Crystal & Space group & Theory & Mean atomic volume [Å³ per atom] \\
\hline
ordered Ga$_{0.5}$Al$_{0.5}$P & No. 115 & r2SCAN meta-GGA & 20.4 \\